First-principles data

| Compound | Symmetry | System | Functional | d_min(W–As), q = +1 [angstrom] | W off-site displacement, q = +1 [angstrom] | d_min(W–As), q = 0 [angstrom] | W off-site displacement, q = 0 [angstrom] |
|---|---|---|---|---|---|---|---|
| Al8SbAs7 | F-43m | W on Al's site, an ordered alloy, on the 16e site with 3 As + 1 Sb neighbours at a mean 2.49 Å | r2SCAN meta-GGA | 2.48 | 0.07 | 2.50 | 0.16 |